formula, symmetry, case, method, remark, result
hexagonal InNbS2(0001) slab, "P-6m2, No. 187", -, r2SCAN, -, E_surf 0.24 J/m2
rhombohedral CdAlSbS, "R3m, No. 160", -, G0W0 with spin-orbit coupling, -, calculated band gap E_g 1.12 eV
orthorhombic BiScO4, "Cmmm, No. 65", -, HSE06, -, ΔH_f -1.97 eV atom⁻¹
α-Mn3O4, -, -, r2SCAN, -, energy lowering from the most stable collinear to a non-collinear spin structure 0.6 meV per magnetic atom; noncollinear stabilization energy with the crystal structure held fixed 2.3 meV per magnetic atom; energy lowering from the most stable planar or collinear to a non-coplanar spin structure 0.5 meV per magnetic atom; energy gain of the lowest magnetic state found (collinear or noncollinear) over the trial's own order 0.6 meV per magnetic atom; angle between the closest noncollinear magnetic moments 175 degrees; net magnetisation per magnetic atom with non-collinear spins allowed 0.00 μ_B
trigonal AgAlS2(10-11) slab, "P3m1, No. 156", -, r2SCAN, may be polar, E_surf 0.48 J/m2
Li5YS4, Immm, -, HSE06, -, calculated band gap E_g 3.40 eV
rhombohedral Ba2PbB6O12(10-110) slab, "R-3c, No. 167", -, band alignment in G0W0 (on r²SCAN's bands), -, E_vac − E_VBM at the G0W0 level 7.16 eV; G0W0 electron affinity 0.48 eV
RbCuO2, Cmcm, -, evGW0 from r²SCAN, -, minimum direct band gap (evGW0) 4.29 eV
In2Ti5N3, R-3m, (01-18) surface, PBEsol, -, E_surf 1.79 J/m2
tetragonal CuIn3P2Te2(001) slab, "P-4m2, No. 115", -, r²SCAN+rVV10, -, VBM depth below vacuum 5.66 eV
orthorhombic AuInSe2, "Fdd2, No. 43", -, r²SCAN+rVV10, -, ΔH_f -0.37 eV atom⁻¹
monoclinic HgZn2S3, "Cc, No. 9", -, "HSE06 with spin-orbit coupling where it matters, at 300 K", -, HSE06 density-of-states hole mass m_dh 1.25 m₀
orthorhombic perovskite SrPbO3(121) slab, -, -, r2SCAN, -, E_surf 1.00 J/m2
rhombohedral Ba8Pt5, "R-3m, No. 166", -, r2SCAN, -, average volume per atom 40.9 Å³ per atom
orthorhombic BaAl2Ge2, "Pnma, No. 62", -, r²SCAN+rVV10, -, theoretical density 4.69 g/cm^3; formation energy with respect to competing phases -120 meV per atom; E_coh 4.07 eV atom⁻¹; density of states at the Fermi energy 0.06 per eV per atom
A15 W(100) slab, -, -, r2SCAN, on (100), activation barrier E_a for H2O(ads) dissociation calculated with the r2SCAN functional 0.29 eV; r²SCAN co-adsorption energy of adjacent H2O fragments -2.61 eV; r2SCAN transition-state energy for H2O dissociation -0.718 eV